First-principles data

- an extra W atom in amorphous Si4O5N2, charge +3, mean over cells' lowest sites: DFT (r2SCAN) (remark: this method missed its lab check; a learned potential made the glass) distance from W to its nearest neighbor 1.92 angstrom